Simulation summary

[r²SCAN+rVV10] α-quartz SiO2(0001) with 9.7 F per nm², etch step (*O)2SiF2 + HF(g) + NH3(g) → (*O)SiF3 + *OH + NH3(g) (HF breaking the Si-O back bond, with NH3 as the proton's relay), 1.44 nm² cell (remark: the saddle covers only a later part of the step): lower-bound value of the transition structure's imaginary frequency = 242 cm-1